Formula	Symmetry	Functional	Result	experiment
TiGeSi	C2/c	DFT (PBEsol)	a 4.882 Å; b lattice parameter 8.366 Å; c-axis lattice parameter 4.953 Å; calculated density 5.604 g/cm3; average nearest-neighbor distance ⟨d<sub>NN</sub>⟩ 2.565 Å; angle between the a and c axes of the conventional cell 119.5 °	-
1T-lithium titanium disulfide	P-3m1	DFT (PBEsol)	a 3.383 Å; c-axis lattice parameter 6.156 Å; calculated density 3.236 g/cm3; average nearest-neighbor distance ⟨d<sub>NN</sub>⟩ 2.465 Å	a = 3.455, c = 6.195 Å